DFT results

Compound	System	Functional	Remark	Transition-state energy relative to the initial state, excluding zero-point energy [eV]
inward N diffusion at stepped Rh(211)	1.4 N nm⁻², initial state: lowest-energy site ≤ 2.15 Å deep, final state: lowest-energy site 2.15–4.3 Å deep	BEEF-vdW on rescaled rev-vdW-DF2 geometries	not checked against measurements; not the effective barrier, as the route passes a lower minimum that would trap the atom	2.11